According to rev-vdW-DF2 + harmonic transition-state theory, outward C diffusion at Nb(110) (1.6 C atoms/nm², from its most stable site up to 2.15 Å deep to that on the surface) has a log10 of the rate constant in s⁻¹ (200 °C) of 0.8, a log10 of the rate constant in s⁻¹ (300 °C) of 3.0 and a log10 of the rate constant in s⁻¹ (400 °C) of 4.5.
According to LAK on r2SCAN geometries, an O atom (bonded to 2 In and 1 Ga at 1.89 to 2.23 Å) in amorphous In-Ga-Zn oxide (In:Ga:Zn = 2:1:3) (defect-free, quenched sample 2) (remark: such values missed their lab check; a learned potential made the glass) has a quadrupole coupling C_Q of ¹⁷O of 4.53 MHz.
According to ωB97M-V/SMD//B3LYP-D4, the attack of OH⁻ in water that breaks the Si-Si dimer bond (SiF-Si) of a nine-atom Si(100) cage capped with H (a silicon cluster model) (3 further explicit waters, etchant at 1 mol/L, associative path) (remark: this method missed its lab check) has a Gibbs energy of the product complex relative to the separated reactants (25 °C) of -111.0 kJ/mol.
At the r2SCAN+rVV10 level, a Cl atom (bonded to 3 Ir of the surface) of the adsorbed product of the step BCl3 → BCl2* + Cl* on adsorbate-free Ir (111) facet (coverage 0.98 per nm²) (remark: the product may have lower forms) shows a shortest bond length Cl-Ir (to the surface) of 2.48 Å, a longest bond length Cl-Ir (to the surface) of 2.49 Å and a height above the adsorbate-free surface's top heavy atom of 1.9 Å.
At the r2SCAN+rVV10 level, substitutional nitrogen at the O site in the 180° polarization domain wall lying on (100) in Pca2_1 ZrO2 (with the tetragonal pattern kept and the polar layers in register, charge -1, defect at (0.25, 0.75, 0.25) of the non-polar parent's cell, 3-fold O site, one defect per 51 Å² of wall, wall moving with oxygen staying in its cation tetrahedron) (remark: not checked against measurements; depends on the cell's width) shows a barrier for the same area of wall without the defect of 0.171 eV.
According to r2SCAN-D4/SMD//B3LYP-D4 with no outer waters, the aqueous conversion of [MoO2(HPO4)(OH)(H2O)2]⁻ (distorted octahedral, singlet, ligand bound by 1 phosphoryl O, protonated at phosphoryl O) to [MoO2(HPO4)(OH)(H2O)]⁻ (octahedral, singlet, ligand bound by 2 phosphoryl O, protonated at phosphoryl O) (balanced by liquid water; ligand, in any protonation state: phosphate) (remark: not checked against measurements) has a standard Gibbs energy change at 25 °C of -0.8 kJ/mol.
At the GGA-PBEsol level, Ba2ZrO4 (Ruddlesden-Popper) ((001) film at -2% biaxial strain, space group I4/mmm) (remark: not checked against measurements; its symmetry isn't settled) shows a strain energy relative to the stress-free cell of 71.3 meV per formula unit and a mean in-plane stress (positive if tensile) of -5.2 GPa.
At the LAK ΔSCF on r2SCAN geometries level, an Al atom (bonded to 3 O at 1.76 to 2.05 Å and 2 W at 2.62 to 3.13 Å; 2.3 Å into the amorphous Al2O3 from the electrode's outer plane) in a stack of W(110)/amorphous Al2O3/W(110) stack (remark: atoms' shifts narrowly missed their lab check; one small model of the interface; the stack has a lower, rebuilt form; the shift's zero is unsure by a few tenths of an eV; the frozen core made Al's shifts 12% off in test molecules) shows a core-level Al 2p binding-energy shift (relative to the mean line 3 to 5.5 Å from the metal in the amorphous Al2O3) of -1.63 eV.